NaLaHfSnO6 (I-4), +0.8% uniaxial strain along [110] by PBEsol -> volume 13.0 Å³/atom
PbMgO$_{3}$ (No. 161), external pressure of 5 GPa by r2SCAN -> lattice constant a 5.346 Å, lattice constant c 14.11 Å, density 7.973 g/cm³, mean distance to the nearest neighbour 2.045 Å, mean distance from the Pb site to its 6 nearest neighbours 2.187 Å
Sr$_{2}$CsAsCl$_{2}$ (No. 187) by r2SCAN -> theoretical smallest direct gap 0.709 eV
yttrium dicarbide (YC$_{2}$) (No. 191), constrained to the YB$_{2}$ lattice by rSCAN -> density of states within about 0.2 eV of the Fermi level 0.416 states/eV per atom
Al$_{2}$In$_{2}$P$_{3}$As (No. 160), -3.6% biaxial strain parallel to (0001), zero out-of-plane strain by PBE -> mean electron mass 0.29 m_e
Al$_{3}$Ir (No. 25) by PBEsol -> energy of formation -0.45 eV/atom
V$_{4}$Sb$_{2}$O$_{9}$ (No. 55) by PBE+U -> energy of formation -2.24 eV/atom
Cu2OSe (P3m1) by MACE-MPA-0 (machine-learned potential) -> volume 15.2 Å³/atom
germanium monosulfide (GeS) (No. 160) by MACE-MPA-0 (machine-learned potential) -> lowest optical phonon at the zone centre (negative if imaginary) 132.2 cm⁻¹
ordered Ga$_{0.5}$Al$_{0.5}$N (No. 156), uniaxial strain ∥ [11$\bar{2}$0]: +2%, transverse dimensions constant by PBEsol -> mean distance to the nearest neighbour 1.918 Å, shortest distance from Ga to its first shell of neighbours 1.943 Å, longest distance from Ga to its first shell of neighbours 1.969 Å
Ta$_{2}$ScBiSe$_{8}$ (No. 3) by PET-OMAD-S (machine-learned potential) (remark: doubtful: it includes the strain energy of another functional's geometry) -> energy of formation -0.81 eV/atom
Ba2ScTaO6 (P4/mmm) by MACE-MPA-0 (machine-learned potential) -> volume 14.5 Å³/atom
VTiTa$_{2}$C$_{4}$ (No. 12) by PBEsol -> lattice constant a 10.11 Å, lattice constant b 3.075 Å, lattice constant c 5.323 Å, density 10.37 g/cm³, mean distance to the nearest neighbour 2.147 Å, β of the conventional cell 100.1 °
ordered HgS$_{0.5}$Te$_{0.5}$ (No. 160) by WC -> density of states within about 0.2 eV of the Fermi level 0.082 states/eV per atom
InCu$_{2}$Ir (No. 160), external pressure of 2.5 GPa by r2SCAN -> volume 14.2 Å³/atom
ordered Sc$_{0.75}$Al$_{0.25}$N (No. 6), constrained to the In$_{3}$AlN$_{4}$ lattice by PBEsol (remark: doubtful) -> hole mass (harmonic mean over directions) 2.494 m_e
ordered W$_{0.5}$Mo$_{0.5}$N (No. 164), +1.5% shear, axes [0001] and [1$\bar{1}$00] by PBE -> mean distance to the nearest neighbour 2.175 Å, shortest distance from Mo to its first shell of neighbours 2.177 Å, longest distance from Mo to its first shell of neighbours 2.202 Å
PdPtTi$_{6}$ (No. 123) by PBE -> volume 16.2 Å³/atom
InYSc2N4 (Pmm2) by PET-OMAD-S (machine-learned potential) -> shear modulus (Hill average) 59.40 GPa, Young's modulus (Hill average) 157.1 GPa, Poisson's ratio (Hill average) 0.322, longitudinal speed of sound in a polycrystal 6.701 km/s, transverse speed of sound in a polycrystal 3.434 km/s, elastic Debye temperature 470.6 K
NaAgF$_{2}$ (No. 166) by PBE+D3 -> theoretical smallest direct gap 1.682 eV
Eu$_{3}$PBi (No. 187) by r2SCAN -> net moment 4.20 μB/atom
CoFe$_{3}$Li$_{4}$O$_{8}$ (No. 166), -1% strain applied along the [0001] axis by PBEsol -> spin polarisation near the Fermi level 0.31 %, largest spin moment on one atom 3.574 μB
CrGa4 (C2/m), -2% biaxial strain in the (001) plane by PET-OMat-S (machine-learned potential) (remark: doubtful: it relaxed to a cell whose proportions differ from the given one's by over 8%) -> energy relative to the unstrained cell 6.149 meV/atom, mean in-plane stress, positive in tension -3.171 GPa
Ni$_{6}$FeMn (No. 225) by PET-OMat-S (machine-learned potential) -> volume 11.2 Å³/atom